Formula; Symmetry; Case; Functional; Density of states within about 0.4 eV of the Fermi energy [states/eV per atom]
Nb4InC2P; P-6m2; S substituting for P, 1 in 4; r2SCAN meta-GGA; 0.406